First-principles data

At the r²SCAN+rVV10 level, monoclinic Rb2Se6U2Zr in C2/m, monoclinic shows a U 6d partial density of states at the Fermi level per eV per U atom of 0.053, a U 5f partial density of states at the Fermi level per eV per U atom of 0.34, a Zr 4d partial density of states at the Fermi level per eV per Zr atom of 0.11 and a Se 4p partial density of states at the Fermi level per eV per Se atom of 0.023. According to DFT-r2SCAN, Sr2Pt4SnGe3 in P-4m2 has a Sr 4d partial density of states at the Fermi level per eV per Sr atom of 0.37, a Pt 5d partial density of states at the Fermi level per eV per Pt atom of 0.30, a Sn 5s partial density of states at the Fermi level per eV per Sn atom of 0.053, a Sn 5p partial density of states at the Fermi level per eV per Sn atom of 0.36, a Ge 4s partial density of states at the Fermi level per eV per Ge atom of 0.049 and a Ge 4p partial density of states at the Fermi level per eV per Ge atom of 0.42. At the DFT-r2SCAN level, CaTi2Ir3 in P4/mmm shows a Ca 3d partial density of states at the Fermi level per eV per Ca atom of 0.39, a Ti 3d partial density of states at the Fermi level per eV per Ti atom of 0.55 and an Ir 5d partial density of states at the Fermi level per eV per Ir atom of 0.30. According to DFT-r2SCAN, orthorhombic Mn3Pt4Zn in Pmmm, orthorhombic has a Mn 3d partial density of states at the Fermi level per eV per Mn atom of 0.091, a Pt 5d partial density of states at the Fermi level per eV per Pt atom of 0.087 and a Zn 3d partial density of states at the Fermi level per eV per Zn atom of 0.008.